scalar-relativistic LDA run on isolated neutral O–S atom pair, lowest electronic state found, head-on collision, by centre-of-mass energy (remark: not checked against measurements) finished: minimum internuclear distance at a collision energy of 1 eV = 1.116 Å, minimum internuclear distance at a collision energy of 3 eV = 1.088 Å, minimum internuclear distance at a collision energy of 10 eV = 1.018 Å, minimum internuclear distance at a collision energy of 30 eV = 0.903 Å, minimum internuclear distance at a collision energy of 100 eV = 0.731 Å, minimum internuclear distance at a collision energy of 300 eV = 0.525 Å
ωB97M-V//ωB97X-D3(BJ) run on gaseous Y(NHMe)2, name: bis(methylamido)yttrium (remark: not checked against measurements) finished: AEA = 0.76 eV
rev-vdW-DF2 run on CH2 on Ni-terminated δ-Ni2Si(100), axes b < a < c finished: net Bader charge of the adsorbate = -0.86 e, Δφ on adsorption at 1.05 nm² per adsorbate = -0.05 eV, maximum harmonic vibrational wavenumber of the adsorbate = 3065 cm-1
r2SCAN with semicore states run on amorphous mixed oxide of indium, gallium and zinc in the atomic proportions 2:2:1, O atom (bonded to 1 In and 2 Ga at 1.84 to 2.19 Å), defect-free, quenched sample 5 (remark: such values missed their lab check; a learned potential made the glass) finished: ¹⁷O QCC (C_Q) = 5.40 MHz
B2GP-PLYP-D3(BJ)//ωB97X-D3(BJ) run on the gas-phase dissociation InCl3(CO) → InCl3 + CO (remark: not checked against measurements) finished: dissociation energy at 0 K = 0.38 eV
ωB97M-V/C-PCM//B3LYP-D4 run on aqueous-phase oxidation of GeH2(OH)-TeGeH3 (a model cluster for GeTe) with Br2 at the Ge-Te bond, 3 further explicit waters, etchant at 1 mol/L, multistep oxidation (remark: this method missed its lab check; rough, as its top isn't a saddle) finished: Gibbs energy of activation at 25 °C taken as the largest increase from the reactants or any preceding minimum = 54.9 kJ mol⁻¹, common logarithm of the transition-state theory (TST) rate per bond per second in 1 molar etchant at 25 °C = 3.2
B2GP-PLYP-D3(BJ)//ωB97X-D3(BJ) run on gaseous ZnCl(dmp), name: chloro(3-dimethylaminopropyl)zinc (remark: not checked against measurements) finished: vertical ionization potential = 8.73 eV, AIE = 7.89 eV
LAK on r2SCAN geometries run on amorphous InGaZnO4 of low density (5.53 g/cm³), O atom (bonded to 2 In and 2 Zn; 3.95 Å from the defect) at interstitial H (charge -1; as a hydroxyl; nearest metals Zn at 2.4 Å, Zn at 2.5 Å, Zn at 2.6 Å, In at 3.3 Å and Ga at 3.4 Å) (remark: such values missed their lab check; a learned potential made the glass; it may ionize in a larger cell; metals trap two of the electrons, and in HSE06 such forms are almost never as stable as charge +1; includes a lasting rearrangement of the glass) finished: ¹⁷O QCC (C_Q) = 1.67 MHz